V2TaAg2Se6 (C2/m) was studied in r2SCAN meta-GGA, where its effective mass of electrons equals 3.00 m0. NaAmC2O6 (Pmc21) was studied in r2SCAN meta-GGA, where its effective mass of electrons equals 8.60 m0. CuYRbBr5 (C2/c) was studied in r2SCAN+rVV10, where its effective mass of electrons equals 0.92 m0. Within r2SCAN+rVV10, Zn2BiRbBr8 (R-3) is found to have an effective mass of electrons of 0.88 m0. Within r2SCAN meta-GGA, Ba6Rh5O15 (R32) is found to have an effective mass of electrons of 22.00 m0. Within r2SCAN+rVV10, NH4NiWSe4 (P1) is found to have an effective mass of electrons of 3.70 m0. C4H5CdN2O4P (P21/c) was studied in r2SCAN+rVV10, where its effective mass of electrons equals 5.90 m0. YCsTeSe (R3m) was studied in r2SCAN+rVV10, where its effective mass of electrons equals 0.54 m0. MnKP (P4/nmm) was studied in r2SCAN meta-GGA, where its effective mass of electrons equals 1.60 m0. HoSeO3Cl (Pnma) was studied in r2SCAN meta-GGA, where its effective mass of electrons equals 3.80 m0. Zr2LiNa3Se6 (C2/m) was studied in r2SCAN meta-GGA, where its effective mass of electrons equals 0.74 m0. Cu6OF11 (P1) was studied in r2SCAN meta-GGA, where its effective mass of electrons equals 6.40 m0. GdSeO3F (P-1) was studied in r2SCAN meta-GGA, where its effective mass of electrons equals 10.00 m0. Ca3MnN3 (Cmcm) was studied in r2SCAN meta-GGA, where its effective mass of electrons equals 1.10 m0. Within r2SCAN+rVV10, C9H15NO2 (P1) is found to have an effective mass of electrons of 5.40 m0. Within r2SCAN+rVV10, PbRb4Br6 (R-3c) is found to have an effective mass of electrons of 3.00 m0. Na2MgPuS4 (P2/m) was studied in r2SCAN meta-GGA, where its effective mass of electrons equals 14.00 m0. Within r2SCAN meta-GGA, Tl2B4O7 (P-1) is found to have an effective mass of electrons of 4.30 m0. Within r2SCAN meta-GGA, SnCuYSe3 (Cmcm) is found to have an effective mass of electrons of 0.56 m0. CaSrSe2 (P4/mmm) was studied in r2SCAN+rVV10, where its effective mass of electrons equals 0.40 m0. Within r2SCAN+rVV10, InHg2CsBr4 (P1) is found to have an effective mass of electrons of 1.50 m0. MgNa6H8 (Fm-3m) was studied in r2SCAN meta-GGA, where its effective mass of electrons equals 1.10 m0. Nb2K4S11 (Pca21) was studied in r2SCAN+rVV10, where its effective mass of electrons equals 2.50 m0. MnBaNa2I6 (R3) was studied in r2SCAN+U+rVV10, where its effective mass of electrons equals 2.60 m0. Within r2SCAN+rVV10, Tl2SiSe2S (C2/m) is found to have an effective mass of electrons of 0.62 m0. orthorhombic GaPrO3 was studied in r2SCAN meta-GGA, where its effective mass of electrons equals 0.47 m0. Within r2SCAN meta-GGA, La2Li2O2TeSe (P4mm) is found to have an effective mass of electrons of 0.66 m0. V3AlO9 (C2/c) was studied in r2SCAN meta-GGA, where its effective mass of electrons equals 5.70 m0. C20H18O2 (P-1) was studied in r2SCAN+rVV10, where its effective mass of electrons equals 50.00 m0. Within r2SCAN meta-GGA, La2Ga4O9 (Pbam) is found to have an effective mass of electrons of 0.40 m0. Dy4N2Te3 (P21/c) was studied in r2SCAN+rVV10, where its effective mass of electrons equals 1.70 m0. YCaTlCl6 (P-31c) was studied in r2SCAN+rVV10, where its effective mass of electrons equals 1.80 m0.